First-principles data

cubic NiLi6Cl8 [Fm-3m] by MACE-MPA-0 (machine-learned potential) -> average volume per atom 18 Å^3/atom